Cs₅AgTe₂Se [Cccm, #66] by r2SCAN => atomic volume 52.6 A^3/atom